First-principles data

α-cristobalite SiO2(101) with 4.9 single silanols per nm², O atom (in H3O2Si; bonded to H and O; accepting an H bond from O, donating an H bond to O) of the adsorbed product of the step O-SiH3* + H2O2 → O-SiH2(OOH)* + H2 (earlier: SiH3(NiPr2) binds at O-H and loses NiPr2 as HNiPr2), coverage 0.61 per nm²; r2SCAN+rVV10 (remark: the product may have lower forms); bond length O-H 0.98 Å; bond length O-O 1.47 Å; hydrogen-bond length from H to its acceptor (accepted from O) 1.90 Å; hydrogen-bond length from H to its acceptor (donated to O) 1.83 Å; height above the adsorbate-free surface's top heavy atom 1.4 Å
gas-phase protolysis Mo((CH3)3CN)2Cl2 + CH3OH → Mo((CH3)3CN)2(CH3O)Cl + HCl; ωB97X-D3(BJ); Mo-Cl distance (reacting bond in the first reactant) 2.29 Å; Mo-Cl Mayer bond order (reacting bond in the first reactant) 0.93; Hirshfeld charge on the Mo in the first reactant 0.70 e; H-O distance (reacting bond in the second reactant) 0.96 Å; H-O Mayer bond order (reacting bond in the second reactant) 0.98
decomposition Al(N(CH₃)₂)3(a) → Al(N(CH₃)₂)2(a) + N(CH₃)₂(a) on pre-covered Al-terminated RuAl(100), 22.3 Ru nm⁻², supercell area of 1.61 nm²; r2SCAN+rVV10//rev-vdW-DF2 (remark: the same calculation in rev-vdW-DF2 missed its lab check on clean surfaces' barriers; the program warned about an electronic state; the search may have missed a lower arrangement of the layer); activation barrier from the adsorbed reactant 0.74 eV; energy of the transition state relative to the gas-phase reactant -4.10 eV; energy of the transition state less that on the clean surface, both relative to the gas -1.92 eV
ZrSSe/HfSe₂ van der Waals bilayer in AbC CbA stacking, upper ZrSSe layer with Se facing HfSe₂, S facing vacuum and Zr in between, stacking sequence read from the bottom up, capital letters denote anions, lattice-matched by strain; optB86b-vdW (remark: not checked against measurements; sensitive to the choice of valence shells); energy relative to AbC AcB stacking 69.76 meV per unit cell; interlayer spacing between the facing atomic planes 3.613 Å
Ge (Fd-3m) doped with 1.56 at.% substitutional Cd (6.8×10²⁰ cm⁻³), periodically repeated neutral dopants, lattice constants fixed at the undoped r2SCAN values, no SOC, L-point conduction band edge; DFT-r2SCAN (remark: the same calculation in HSE06 missed its lab check); rise of the absorption edge (undoped host with as many holes in jellium) 0.915 eV; optical effective mass (undoped host with as many holes in jellium) 0.319 m_e; unscreened plasma energy (undoped host with as many holes in jellium) 2.43 eV
an O vacancy with added H and OH near the interface of GeO2 on Ge(001), 0.4 Å into the amorphous GeO2 from interface 1; DFT-HSE06 (remark: one site in one model); net spin moment (charge state 0) 0.00 μB
non-crystalline In–Ga–Zn oxide with [In]:[Ga]:[Zn] = 3:1:1, O atom (bonded to 1 In and 3 Zn; 2.62 Å from the defect) at interstitial H (charge -1; as H on metal; nearest metals Zn at 1.6 Å, In at 1.9 Å, In at 2.3 Å, Zn at 3.0 Å and Zn at 3.5 Å); DFT-r2SCAN (remark: such values missed their lab check; a learned potential made the glass; usually not the lowest form at this charge); quadrupole coupling C_Q of ¹⁷O -0.67 MHz; field-gradient asymmetry η 0.53
H-passivated 4H-SiC(0001̄), one H per surface C, after H→Cl exchange of 6.1 atoms per nm², 0.98 nm² supercell; RPBE//r2SCAN+rVV10 (remark: on the hexagonally stacked one of this polytype's two terraces; r2SCAN+rVV10 missed its lab check on level shifts); shift of the vacuum level from the unmodified surface (against the potential deep in the slab) 1.88 eV
hydrogen-passivated Si(100)-2×1 surface with a single H on every dimer atom, Cl atom (bonded to Si of the surface) of adsorbed atomic Cl, surface coverage 0.85 nm⁻²; PBEsol ΔSCF on r2SCAN+rVV10 geometries (remark: not checked against measurements; a bond of the surface opens); core-level Cl 2p3/2 binding-energy shift (relative to Cl bonded to H in gaseous HCl) -3.47 eV
Si dangling bond back-bonded to two Si and one O near the HfSiO₄/Si(001) interface, 0.6 Å into the Si from interface 2, the lower (001) face of Si against HfSiO4, total charge 0, reaction: Si-Cl + H2O → Si-OH + HCl; DFT-HSE06 (remark: one path at one site in one model; the molecule starts bonded to another atom; not checked against measurements); reaction energy (final less initial state) 1.42 eV
Ru(CO)4 adsorbed on Ru(0001) precovered with 5.9 O per nm², 1.02 nm² cell; rev-vdW-DF2; net Bader charge on the adsorbate -0.30 e; work function change on adsorption 0.04 eV; highest harmonic wavenumber of the adsorbate 2050 cm-1
Si vacancy holding 3 added H near the interface of SiO₂ on Si₀.₇₅Ge₀.₂₅(001) with the in-plane lattice of Si, at a depth of 3.5 Å in the Si₀.₇₅Ge₀.₂₅ from interface 1; HISS (remark: one site in one model; a nearby site is lower; a lower state of another sort isn't counted; not checked against measurements); binding energy (positive if bound) relative to 3 free H atoms (charge +1 before and after) 9.63 eV; binding energy (positive if bound) relative to 3 free H atoms (Fermi level at the CBM of Si0.75Ge0.25) 9.30 eV
Co(0001) (FM state) with Pd on one Co site 1.9 Å deep; rev-vdW-DF2 (remark: this method missed its lab check on pure metals); substitution energy (Pd taken from solid Pd, Co returned to ferromagnetic solid Co) 0.49 eV; segregation energy (from the like site 4.0 Å deep, negative if this site is favored) 0.12 eV
a-InZnO (In:Zn = 2:1), Zn atom (bonded to 4 O at 1.86 to 2.09 Å), quenched structure 6, no defects; LAK on r2SCAN geometries (remark: such values missed their lab check; a learned potential made the glass); quadrupole coupling C_Q of ⁶⁷Zn 26.2 MHz
the second transition state in the aqueous cleavage of the Hf-O bond of Hf(OH)3-OHf(OH)3 (a cluster model of HfO2) by H3PO4, 1 further explicit water, etchant at 1 mol/L, a path on which the metal first binds the new group; at this point: H transfer; B3LYP-D4/C-PCM; Hf-O distance (bond to the leaving group) 2.097 Å; magnitude of the imaginary frequency 880 cm-1
one Mo adatom at the triangular-microfaceted B step of the Ag(111) surface; RPBE (remark: the same calculation in r2SCAN+rVV10 missed its lab check on metal adatoms; the adatom is metastable, as it's lower once it enters or rearranges the surface); adsorption energy at the step's foot, from the free atom (negative if bound) -2.033 eV